- gas-phase dissociative ionization e⁻ + SiF3(OMe) → SiF2(OMe)⁺ + F + 2 e⁻: PBE0-D3(BJ)//ωB97X-D3(BJ) (remark: not checked against measurements) thermochemical threshold at 0 K 14.74 eV
- ZrN in #225, tensile axis ∥ [100], all other σij = 0: r2SCAN meta-GGA small-strain Young's modulus 496 GPa
- Si(100)-(2×1), with one Cl on each dimer atom, O atom (in C3H6O; bonded to C, and to Si of the surface) of reacted acetone (inserted into a surface Si-Si bond), coverage 0.85 per nm²: r2SCAN ΔSCF on r2SCAN+rVV10 geometries (remark: not checked against measurements; other products may be lower) core-level O 1s binding-energy shift (relative to O bonded to C in gaseous acetone) -0.67 eV, initial-state part of the O 1s shift (relative to O bonded to C in gaseous acetone) 1.96 eV, final-state (screening) part of the O 1s shift (relative to O bonded to C in gaseous acetone) -2.63 eV
- 4H-SiC, Er replacing C, 4H, C(k) site, q = +2, 1 unpaired e⁻, off-center Er: r2SCAN meta-GGA distance r(Er–Si) to the 3rd–4th nearest Si (counting atoms neighbouring Er or its initial position) 2.66 angstrom, Er–Si bond-stretching force constant (3rd to 4th closest Si atoms among the neighbours of Er and of its original site) 8.0 eV/Å²
- amorphous indium gallium zinc oxide with an atomic ratio of In:Ga:Zn = 5:1:3, In atom (with a share of the trapped electrons; neighbours O at 2.18, 2.19, 2.28, 2.31 and 2.52 Å; nearest metal In at 2.91 Å; 1.89 Å from the defect) at an O vacancy holding one H (charge -1; as H on metal; the missing O was bonded to 2 In, 1 Ga and 1 Zn; nearest metals In at 1.8 Å, In at 1.9 Å, In at 2.7 Å, In at 3.3 Å and Ga at 3.6 Å): HSE06 on r2SCAN geometries (remark: such values missed their lab check, which had only other elements; a learned potential made the glass; it may ionize in a larger cell; metals trap two of the electrons, and in HSE06 such forms are almost never as stable as charge +1; the sign means little, as η is near 1) C_Q(¹¹⁵In) -251 MHz, ηQ 0.91
- reaction of Si(NH2)3(N(SiH3)2) with H2O in water to form Si(OH)(NH2)3 and SiH3(NHSiH3), non-ionized species at 1 mol·L⁻¹ in pure water, solvent not modeled explicitly: ωB97M-V/C-PCM//B3LYP-D4 (remark: checked against only a few measurements) Gibbs free energy of reaction at 25 °C -43.4 kJ mol⁻¹
- breaking of the Si-O bond in a cluster model of SiO2, SiF3-OSi(OH)3, on reaction with H2F3⁻ in the aqueous phase, microsolvated by 3 extra waters, 1 mol/L etchant, associative route: PBE0-D3(BJ)/SMD//B3LYP-D4 (remark: this method missed its lab check) Gibbs free energy of TS4 (Si–O cleavage and H transfer) relative to the separated reactants at 25 °C -16.3 kJ mol⁻¹, Gibbs free energy of the product complex relative to the separated reactants at 25 °C -51.3 kJ mol⁻¹
- electron-impact cracking of RuO3F2 gas to RuO2F2⁺ + O + 2e⁻: PBE0-D3(BJ)//ωB97X-D3(BJ) (remark: not checked against measurements) thermochemical threshold at 0 K 12.70 eV
- the aqueous oxidation of the Si-Si bond of SiH2(OH)-SiH2PH2 (a cluster model of phosphorus-doped silicon) by HO2⁻, 3 further explicit waters, etchant at 1 mol/L, multistep oxidation: r2SCAN-D4/SMD//B3LYP-D4 (remark: this method missed its lab check) overall free-energy barrier ΔG‡ (25 °C, largest climb from the reactants or any earlier minimum) 37.0 kJ mol⁻¹, log10 of the pseudo-first-order Eyring rate constant per bond in s⁻¹ at 25 °C and 1 mol/L etchant 6.3
- amorphous indium gallium zinc oxide with an atomic ratio of In:Ga:Zn = 5:1:6, O atom (bonded to 4 Zn; 3.09 Å from the defect) at an O vacancy holding one H (charge +1; as H on metal; the missing O was bonded to 2 In and 2 Zn; nearest metals Zn at 2.2 Å, In at 2.2 Å, Zn at 2.6 Å, Zn at 2.6 Å and In at 2.7 Å): r2SCAN meta-GGA (remark: such values missed their lab check; a learned potential made the glass) oxygen-17 quadrupolar coupling C_Q -2.64 MHz, ηQ 0.87
- a-Al2O3 with a surface OH coverage of 7.2 per nm², MoCl5 adsorbed on a full inhibitor layer of pyrrole (bound by pyrrole + OH* → C4H4N* + H2O; 2.7 per nm²), surface cell area 1.11 nm², p = 10 Pa: transition-state theory on HSE06-D3(BJ)//r2SCAN+rVV10 (remark: not checked against measurements; one patch of a glass that a learned potential made; the slab has a lower form; with estimated vibrations) log10 of the equilibrium site occupancy (fraction of sites) by the intact molecule at 400 °C, neglecting reactions -3.2
- amorphous HfO2 layer between (001)-oriented TaN electrodes, Ta atom (bonded to 6 N at 2.16 to 2.37 Å; 4.4 Å into the electrode from the electrode's outer plane) in a stack: r2SCAN ΔSCF (remark: atoms' shifts narrowly missed their lab check; one small model of the interface) ΔEB(Ta 4f) relative to TaF5 vapor (solid referred to the Fermi level, vapor to the vacuum level) -11.79 eV, shift in Ta 4f binding energy from its average over the electrode's interior tantalum atoms -0.03 eV
- SiO2/Si(111) stack, O atom (bonded to 2 Si at 1.59 to 1.78 Å with an angle of 120°; 2.3 Å from the defect's centre; 5.8 Å into the amorphous SiO2 from the interface) at interstitial H (charge -1; 6.0 Å into the amorphous SiO2 from the interface) in a stack: PBEsol ΔSCF on HSE06 geometries (remark: atoms' shifts narrowly missed their lab check; one small model of the interface) O 1s CLS vs. mean BE inside defect-free a-SiO2 -2.41 eV, O 1s ΔBE (initial-state part, ref. mean BE inside a-SiO2 without the defect) -1.97 eV, core-hole relaxation contribution to the O 1s chemical shift vs. the defect-free a-SiO2 interior average -0.44 eV
- C6H9NO6 (solvent: water), singlet, protonated at amine N and carboxyl O ×2; ligand, in any protonation state: nitrilotriacetate: ωB97M-V/SMD//B3LYP-D4 with no outer waters minimum donor-atom IAO partial charge -0.74 e, max q_IAO(H) 0.440 e
- B1 MgO, N replacing O, neutral charge state, 1 unpaired electron, defect concentration 1 × 10²⁰ cm⁻³, T = 300 K, RTA: r2SCAN + T-matrix and Boltzmann transport (remark: this method missed its lab check; leaves out scattering by the defect's spin or reorientation; the change in the bonds probably reaches beyond the atoms calculated) cut-off frequency below which phonon modes account for 50% of the lattice heat conduction 6.3 THz, phonon MFP at 50% thermal conductivity accumulation 27 nm
- gaseous AlH2(nPr)⁻, doublet, anion of: dihydrido(propyl)aluminium: ωB97X-D3(BJ) ZPE correction 2.841 eV